Calculated properties

When orthorhombic Sc-Ga compound ScGa (Pnma) (lattice fixed to that of ScSi) is calculated with DFT-PBEsol, the compression modulus is 124 GPa.
When monoclinic NO2 (nitrogen dioxide) (P21/c) is calculated with HSE06+D3(BJ), the calculated E_gap is 4.16 eV.
We ran hybrid DFT (HSE06) on HfZrMoTiO8 (P222) (-0.8% uniaxial strain along [010]) and found that its calculated E_gap is 1.95 eV.
When Lu6In2N (Fm-3m) is calculated with PET-OMat-S (machine-learned potential), the G_VRH is 44.44 GPa, the Hill Young's modulus E_H is 109.3 GPa, the single-crystal elastic constant C11 is 114.0 GPa, the single-crystal elastic constant C12 is 44.37 GPa, the single-crystal elastic constant C44 is 52.30 GPa and the Hill-averaged Poisson ratio is 0.230.
When orthorhombic vanadium molybdenum boride VMoB3 (Cmcm) is calculated with hybrid DFT (HSE06), the mean density of states in a window of roughly ±0.4 eV centred on E_F is 0.289 states/eV per atom.
We ran DFT-PBEsol on TaP (Cmcm) (+2% biaxial strain in the (001) plane) and found that its R at 589 nm is 53.59 %, its RI at 589 nm is 3.506, its RI at 193 nm is 2.239 and its extinction coefficient k at 193 nm is 2.566.
We ran PBEsol+D3 on Ag2AlGaSe4 (I-4) (remark: doubtful: it includes the strain energy of another functional's geometry) and found that its formation energy from the elements is -0.47 eV atom⁻¹.
When cubic Pd-In compound Pd3In (Pm-3m) (+0.8% strain applied along the [111] axis) is calculated with PBEsol+DMFT, the largest long-lived d-shell local moment in the paramagnetic state is 0.029 Bohr magnetons, the largest instantaneous d-shell moment m_inst is 0.672 Bohr magnetons and the mass enhancement m*/m is 1.053.
When cubic Li-Tl compound Li3Tl (Fm-3m) is calculated with GW (G0W0 from PBEsol), the calculated E_gap is 0.00 eV.
When monoclinic SbCl5 (antimony pentachloride) (P21/c) (at 2 GPa) is calculated with r2SCAN+D4 (remark: doubtful), the CBM effective mass is 2.52 m_e.
We ran optB88-vdW on wurtzite zinc selenide (-0.75% strain applied along the [1-100] axis) and found that its CBM effective mass is 0.09 m_e. In experiments on unstrained ZnSe (zincblende, F-43m), the electron mass is 0.17 m_e (300 K, density-of-states).
We ran rev-vdW-DF2 on Mo3VSe4Te4 (Pm) (-1.5% uniaxial strain along [010]) and found that its V/N is 22.8 Å^3/atom.